When a Ga atom (bonded to 4 O; 3.35 Å from the defect) at an O vacancy holding one H (charge -1; as H on metal; the missing O was bonded to 1 Ga and 3 Zn; nearest metals Ga at 1.7 Å, Zn at 1.9 Å, Zn at 2.1 Å, Zn at 2.3 Å and Ga at 3.5 Å) in amorphous Ga-Zn oxide (Ga:Zn = 1:2) is calculated with r²SCAN (remark: such values missed their lab check; a learned potential made the glass; metals trap two of the electrons, and in HSE06 such forms are almost never as stable as charge +1), the ⁷¹Ga quadrupolar coupling constant C_Q is 11.1 MHz and the asymmetry parameter η of the electric field gradient tensor is 0.76.

We ran LAK on r2SCAN geometries on a Ga atom (bonded to 4 O; 3.35 Å from the defect) at interstitial H (charge -1; as H on metal; nearest metals Ga at 1.6 Å, In at 1.9 Å, Ga at 2.9 Å, In at 3.3 Å and Ga at 3.4 Å) in amorphous InGaZnO_x (In/Ga/Zn molar ratio 2/3/1) (remark: such values missed their lab check; a learned potential made the glass; usually not the lowest form at this charge; includes a lasting rearrangement of the glass) and found that its ⁷¹Ga quadrupolar coupling constant C_Q is 30.4 MHz.

When a Ga atom (bonded to 5 O at 1.82 to 2.04 Å) in amorphous Ga-Zn oxide (Ga:Zn = 5:1) (defect-free, quenched sample 3) is calculated with HSE06 on r2SCAN geometries (remark: such values missed their lab check; a learned potential made the glass), the ⁷¹Ga quadrupolar coupling constant C_Q is -16.3 MHz.

When a Ga atom (bonded to 4 O; to 5 O without the defect; 3.29 Å from the defect) at an O vacancy holding one H (charge -1; as H on metal; the missing O was bonded to 2 In and 1 Ga; nearest metals Ga at 1.5 Å, In at 1.8 Å, In at 2.3 Å, Ga at 3.0 Å and Ga at 3.3 Å) in amorphous In-Ga oxide (In:Ga = 1:1) is calculated with HSE06 on r2SCAN geometries (remark: such values missed their lab check; a learned potential made the glass; it may ionize in a larger cell; metals trap two of the electrons, and in HSE06 such forms are almost never as stable as charge +1; the sign means little, as η is near 1), the ⁷¹Ga quadrupolar coupling constant C_Q is -18.7 MHz.

When a Ga atom (bonded to 5 O; 3.99 Å from the defect) at an O vacancy (charge +2; the missing O was bonded to 1 In and 2 Ga; nearest metals Ga at 2.5 Å, In at 2.7 Å, In at 3.4 Å, Ga at 3.6 Å and Ga at 3.7 Å) in a-In-Ga-O (cation ratio In:Ga = 1:5) is calculated with r²SCAN (remark: such values missed their lab check; a learned potential made the glass; includes a lasting rearrangement of the glass), the ⁷¹Ga quadrupolar coupling constant C_Q is 7.8 MHz and the asymmetry parameter η of the electric field gradient tensor is 0.35.

When a Ga atom (bonded to 4 O; 3.38 Å from the defect) at an O vacancy (charge +2; the missing O was bonded to 1 In and 2 Ga; nearest metals Ga at 2.1 Å, Ga at 2.4 Å, Ga at 2.8 Å, In at 3.2 Å and Ga at 3.4 Å) in amorphous In-Ga oxide (In:Ga = 1:2) is calculated with r²SCAN (remark: such values missed their lab check; a learned potential made the glass; includes a lasting rearrangement of the glass), the ⁷¹Ga quadrupolar coupling constant C_Q is 19.1 MHz and the asymmetry parameter η of the electric field gradient tensor is 0.74.

We ran LAK on r2SCAN geometries on a Ga atom (bonded to 4 O; 2.52 Å from the defect) at an O vacancy holding one H (charge -1; as H on metal; the missing O was bonded to 4 Zn; nearest metals Zn at 1.6 Å, Zn at 1.8 Å, Zn at 1.8 Å, Zn at 2.3 Å and Zn at 3.1 Å) in amorphous In-Ga-Zn oxide (In:Ga:Zn = 1:3:6) (remark: such values missed their lab check; a learned potential made the glass; metals trap two of the electrons, and in HSE06 such forms are almost never as stable as charge +1) and found that its ⁷¹Ga quadrupolar coupling constant C_Q is -10.9 MHz.

We ran HSE06 on r2SCAN geometries on a Ga atom (bonded to 4 O at 1.85 to 1.91 Å) in am-Ga$_{2}$O$_{3}$ (melt-quench model no. 8, without defects) (remark: such values missed their lab check; a learned potential made the glass) and found that its ⁷¹Ga quadrupolar coupling constant C_Q is 20.8 MHz.

When a Ga atom (bonded to 5 O at 1.85 to 2.05 Å) in amorphous InGaZnO_x (In/Ga/Zn molar ratio 1/2/1) (melt-quench model no. 5, without defects) is calculated with HSE06 on r2SCAN geometries (remark: such values missed their lab check; a learned potential made the glass), the ⁷¹Ga quadrupolar coupling constant C_Q is -22.3 MHz.

When a Ga atom (bonded to 4 O; 3.79 Å from the defect) at an O vacancy holding one H (charge -1; as H on metal; the missing O was bonded to 2 Ga and 1 Zn; nearest metals Ga at 1.5 Å, Ga at 1.6 Å, Zn at 2.0 Å, Ga at 3.5 Å and Zn at 3.5 Å) in amorphous In-Ga-Zn oxide (In:Ga:Zn = 1:3:2) is calculated with r²SCAN (remark: such values missed their lab check; a learned potential made the glass; metals trap two of the electrons, and in HSE06 such forms are almost never as stable as charge +1), the ⁷¹Ga quadrupolar coupling constant C_Q is 24.3 MHz and the asymmetry parameter η of the electric field gradient tensor is 0.28.

When a Ga atom (bonded to 4 O; 2.94 Å from the defect) at interstitial H (charge -1; as a hydroxyl; nearest metals Ga at 2.4 Å, Zn at 2.5 Å, Zn at 2.6 Å, Zn at 2.6 Å and Ga at 2.7 Å) in a-Ga-Zn-O (cation ratio Ga:Zn = 2:1) is calculated with r²SCAN (remark: such values missed their lab check; a learned potential made the glass; metals trap two of the electrons; includes a lasting rearrangement of the glass), the ⁷¹Ga quadrupolar coupling constant C_Q is 15.3 MHz and the asymmetry parameter η of the electric field gradient tensor is 0.76.

When a Ga atom (bonded to 4 O; 3.56 Å from the defect) at interstitial H (charge -1; as a hydroxyl; nearest metals In at 2.6 Å, In at 2.6 Å, In at 2.7 Å, In at 2.7 Å and In at 3.1 Å) in a-In-Ga-O (cation ratio In:Ga = 3:1) is calculated with LAK on r2SCAN geometries (remark: such values missed their lab check; a learned potential made the glass; metals trap two of the electrons, and in HSE06 such forms are almost never as stable as charge +1; includes a lasting rearrangement of the glass), the ⁷¹Ga quadrupolar coupling constant C_Q is 22.2 MHz.

When a Ga atom (bonded to 5 O at 1.86 to 2.05 Å) in amorphous InGaZnO_x (In/Ga/Zn molar ratio 3/2/1) (melt-quench model no. 4, without defects) is calculated with HSE06 on r2SCAN geometries (remark: such values missed their lab check; a learned potential made the glass), the ⁷¹Ga quadrupolar coupling constant C_Q is -21.3 MHz.

When a Ga atom (bonded to 5 O; 3.78 Å from the defect) at interstitial H (charge -1; as H on metal; nearest metals In at 1.8 Å, In at 1.9 Å, In at 2.9 Å, In at 3.0 Å and Ga at 3.7 Å) in amorphous In-Ga oxide (In:Ga = 2:1) is calculated with r²SCAN (remark: such values missed their lab check; a learned potential made the glass; usually not the lowest form at this charge), the ⁷¹Ga quadrupolar coupling constant C_Q is -18.5 MHz and the asymmetry parameter η of the electric field gradient tensor is 0.38.

When a Ga atom (bonded to 4 O; 3.16 Å from the defect) at an O vacancy holding one H (charge -1; as H on metal; the missing O was bonded to 1 Ga and 3 Zn; nearest metals Ga at 1.6 Å, Zn at 1.8 Å, Zn at 2.1 Å, Zn at 2.7 Å and Ga at 3.2 Å) in a-Ga-Zn-O (cation ratio Ga:Zn = 1:5) is calculated with LAK on r2SCAN geometries (remark: such values missed their lab check; a learned potential made the glass; metals trap two of the electrons, and in HSE06 such forms are almost never as stable as charge +1), the ⁷¹Ga quadrupolar coupling constant C_Q is 16.5 MHz.

We ran HSE06 on r2SCAN geometries on a Ga atom (bonded to 5 O; 3.28 Å from the defect) at an O vacancy holding one H (charge +1; as H on metal; the missing O was bonded to 3 In; nearest metals In at 2.0 Å, In at 2.1 Å, In at 2.3 Å, Zn at 2.8 Å and Ga at 3.3 Å) in amorphous InGaZnO_x (In/Ga/Zn molar ratio 3/1/1) (remark: such values missed their lab check; a learned potential made the glass; includes a lasting rearrangement of the glass) and found that its ⁷¹Ga quadrupolar coupling constant C_Q is -10.3 MHz.

We ran LAK on r2SCAN geometries on a Ga atom (bonded to 4 O; 3.52 Å from the defect) at interstitial H (charge +1; as a hydroxyl; nearest metals Ga at 2.4 Å, Zn at 2.5 Å, In at 2.9 Å, Zn at 3.0 Å and Ga at 3.3 Å) in amorphous InGaZnO4 (cooled at 3 K/ps) (remark: such values missed their lab check; a learned potential made the glass; the sign means little, as η is near 1) and found that its ⁷¹Ga quadrupolar coupling constant C_Q is 12.6 MHz.

We ran r²SCAN on a Ga atom (with a share of the trapped electrons; neighbours O at 1.86, 1.88 and 1.94 Å; nearest metal Zn at 2.53 Å; 1.56 Å from the defect) at an O vacancy (charge 0; the missing O was bonded to 1 Ga and 3 Zn; nearest metals Ga at 1.6 Å, Zn at 1.7 Å, Zn at 1.9 Å, Zn at 2.4 Å and Zn at 3.4 Å) in amorphous In-Ga-Zn oxide (In:Ga:Zn = 2:1:3) (remark: such values missed their lab check; a learned potential made the glass) and found that its ⁷¹Ga quadrupolar coupling constant C_Q is 14.7 MHz and its asymmetry parameter η of the electric field gradient tensor is 0.14.

We ran r²SCAN on a Ga atom (bonded to 4 O; 3.70 Å from the defect) at an O vacancy with one H 2.4 Å away (charge -1; as H on metal; the missing O was bonded to 2 In, 1 Ga and 1 Zn; the metals nearest to the vacant site are In at 1.5 Å, In at 1.8 Å, Zn at 2.6 Å, Ga at 2.9 Å and Zn at 3.7 Å) in amorphous InGaZnO_x (In/Ga/Zn molar ratio 5/1/3) (remark: such values missed their lab check; a learned potential made the glass; it may ionize in a larger cell; metals trap two of the electrons, and in HSE06 such forms are almost never as stable as charge +1) and found that its ⁷¹Ga quadrupolar coupling constant C_Q is -8.7 MHz and its asymmetry parameter η of the electric field gradient tensor is 0.39.

When a Ga atom (bonded to 4 O at 1.85 to 1.86 Å) in amorphous In-Ga-Zn oxide (In:Ga:Zn = 1:4:1) (defect-free, quenched sample 6) is calculated with r²SCAN (remark: such values missed their lab check; a learned potential made the glass), the ⁷¹Ga quadrupolar coupling constant C_Q is -10.9 MHz and the asymmetry parameter η of the electric field gradient tensor is 0.27.

We ran r²SCAN on a Ga atom (bonded to 4 O at 1.79 to 1.89 Å) in a-Ga-Zn-O (cation ratio Ga:Zn = 1:1) (melt-quench model no. 3, without defects) (remark: such values missed their lab check; a learned potential made the glass) and found that its ⁷¹Ga quadrupolar coupling constant C_Q is -12.0 MHz and its asymmetry parameter η of the electric field gradient tensor is 0.83.

We ran HSE06 on r2SCAN geometries on a Ga atom (bonded to 5 O at 1.88 to 2.10 Å) (the higher in coupling of 2 such) in amorphous In-Ga-Zn oxide (In:Ga:Zn = 2:1:1) (defect-free, quenched sample 8) (remark: such values missed their lab check; a learned potential made the glass) and found that its ⁷¹Ga quadrupolar coupling constant C_Q is -17.2 MHz.